Task: estimate the r2SCAN meta-GGA result for tetragonal TcCo₄Sn₆ (space group I4̄2m).
Answer: ρ_calc 8.73 g/cm³, E_hull (compound itself excluded from the hull) 215 meV per atom, cohesive energy Ec 3.85 eV per atom and total density of states (TDOS) at EF 0.30 per eV per atom

Measurements on Ni2P2O7 (C2/m) find a density of 4.1698 g/cm³ (β, single crystal, 853 K, X-ray density, high-temperature Weissenberg X-ray).
Q: What does r2SCAN+U+rVV10 give for β-Ni₂P₂O₇?
A: The ρ_calc is 4.22 g/cm³ and the E_hull (compound itself excluded from the hull) is 11 meV per atom.

Q: What does r2SCAN meta-GGA give for 3R-AgAlO₂?
A: The ρ_calc is 6.30 g/cm³, the E_hull (compound itself excluded from the hull) is -59 meV per atom and the cohesive energy Ec is 5.21 eV per atom.

Experimentally, CuInS2 (I-42d) has a density of 4.74 g/cm³ (roquesite, chalcopyrite type, from X-ray cell).
Q: What does r2SCAN+rVV10 give for roquesite (CuInS₂)?
A: The ρ_calc is 4.81 g/cm³, the E_hull (compound itself excluded from the hull) is -33 meV per atom and the cohesive energy Ec is 3.87 eV per atom.

Q: What does r2SCAN meta-GGA give for tetragonal SrCu₂Sn₂ (space group I4/mmm)?
A: The ρ_calc is 6.69 g/cm³, the E_hull (compound itself excluded from the hull) is 25 meV per atom, the cohesive energy Ec is 3.57 eV per atom and the total density of states (TDOS) at EF is 0.31 per eV per atom.

Q: What does r2SCAN meta-GGA give for Mg3HgTe4 (space group I-42m)?
A: The ρ_calc is 4.76 g/cm³, the E_hull (compound itself excluded from the hull) is 10 meV per atom and the cohesive energy Ec is 2.67 eV per atom.

Task: estimate the r2SCAN meta-GGA result for trigonal CrMnSb₂ (space group P3̄m1).
Answer: ρ_calc 6.72 g/cm³, E_hull (compound itself excluded from the hull) 5 meV per atom, cohesive energy Ec 3.14 eV per atom and total density of states (TDOS) at EF 0.36 per eV per atom

In the lab, FeSO3·3H2O (P21/c) shows a density of 2.55 g/cm³.
Q: What does r2SCAN+U+rVV10 give for albertiniite (FeSO₃·3H₂O)?
A: The ρ_calc is 2.52 g/cm³ and the E_hull (compound itself excluded from the hull) is 33 meV per atom.

Task: estimate the r2SCAN meta-GGA result for rhombohedral Co₃Ga₃Ge (space group R3̄m).
Answer: ρ_calc 8.40 g/cm³, E_hull (compound itself excluded from the hull) 73 meV per atom, cohesive energy Ec 3.89 eV per atom and total density of states (TDOS) at EF 0.40 per eV per atom

Task: estimate the r2SCAN meta-GGA result for cubic ordered Mg₀.₇₅Zn₀.₂₅S (space group P4̄3m).
Answer: ρ_calc 2.53 g/cm³, E_hull (compound itself excluded from the hull) 35 meV per atom and cohesive energy Ec 3.77 eV per atom

Q: What does r2SCAN+U give for rhombohedral Mn₂CrSbO₆ (space group R3)?
A: The ρ_calc is 5.55 g/cm³ and the E_hull (compound itself excluded from the hull) is -2 meV per atom.

Q: What does r2SCAN meta-GGA give for monoclinic LaAuSn₂ (space group P2₁/m)?
A: The ρ_calc is 8.93 g/cm³, the E_hull (compound itself excluded from the hull) is 12 meV per atom, the cohesive energy Ec is 4.17 eV per atom and the total density of states (TDOS) at EF is 0.19 per eV per atom.

Task: estimate the r2SCAN+rVV10 result for orthorhombic YTe₂ (space group Immm).
Answer: ρ_calc 6.27 g/cm³, E_hull (compound itself excluded from the hull) 21 meV per atom, cohesive energy Ec 4.51 eV per atom and total density of states (TDOS) at EF 0.31 per eV per atom

Task: estimate the r2SCAN meta-GGA result for monoclinic ScZr₃N₄ (space group C2/m).
Answer: ρ_calc 6.55 g/cm³, E_hull (compound itself excluded from the hull) 6 meV per atom, cohesive energy Ec 7.05 eV per atom and total density of states (TDOS) at EF 0.28 per eV per atom

Task: estimate the r2SCAN meta-GGA result for tetragonal Pm₃Nb₂N₆ (space group I4/mmm).
Answer: ρ_calc 7.36 g/cm³, E_hull (compound itself excluded from the hull) -14 meV per atom and total density of states (TDOS) at EF 0.13 per eV per atom

Q: What does r2SCAN meta-GGA give for MnP-type PtGe (space group Pnma)?
A: The ρ_calc is 13.54 g/cm³, the E_hull (compound itself excluded from the hull) is -32 meV per atom, the cohesive energy Ec is 5.25 eV per atom and the total density of states (TDOS) at EF is 0.24 per eV per atom.

Task: estimate the r2SCAN meta-GGA result for AgZn3 (space group P-6m2).
Answer: ρ_calc 8.42 g/cm³, E_hull (compound itself excluded from the hull) 19 meV per atom, cohesive energy Ec 1.84 eV per atom and total density of states (TDOS) at EF 0.23 per eV per atom

Task: estimate the r2SCAN meta-GGA result for tetragonal CaZrSb (space group P4/nmm).
Answer: ρ_calc 5.23 g/cm³, E_hull (compound itself excluded from the hull) 17 meV per atom, cohesive energy Ec 4.35 eV per atom and total density of states (TDOS) at EF 0.27 per eV per atom

Q: What does r2SCAN meta-GGA give for cubic Gd₃Cu₃Sb₄ (space group I4̄3d)?
A: The ρ_calc is 8.55 g/cm³, the E_hull (compound itself excluded from the hull) is -3 meV per atom and the cohesive energy Ec is 4.21 eV per atom.

Task: estimate the r2SCAN meta-GGA result for rhombohedral Gd₃YO₆ (space group R3̄).
Answer: ρ_calc 7.00 g/cm³, E_hull (compound itself excluded from the hull) 15 meV per atom and cohesive energy Ec 7.06 eV per atom

Q: What does r2SCAN meta-GGA give for tetragonal NaAg₄F₅ (space group I4/m)?
A: The ρ_calc is 6.66 g/cm³, the E_hull (compound itself excluded from the hull) is 7 meV per atom and the cohesive energy Ec is 3.21 eV per atom.

Task: estimate the r2SCAN meta-GGA result for ZrCrSi (space group Pnma).
Answer: ρ_calc 5.77 g/cm³, E_hull (compound itself excluded from the hull) 25 meV per atom, cohesive energy Ec 5.25 eV per atom and total density of states (TDOS) at EF 0.58 per eV per atom

Q: What does r2SCAN meta-GGA give for monoclinic WMn₃B₄ (space group Pm)?
A: The ρ_calc is 8.98 g/cm³, the E_hull (compound itself excluded from the hull) is 16 meV per atom, the cohesive energy Ec is 5.74 eV per atom and the total density of states (TDOS) at EF is 0.23 per eV per atom.

Task: estimate the r2SCAN+rVV10 result for trigonal AgPd₂Se₃ (space group P3̄m1).
Answer: ρ_calc 7.70 g/cm³, E_hull (compound itself excluded from the hull) 5 meV per atom and cohesive energy Ec 3.67 eV per atom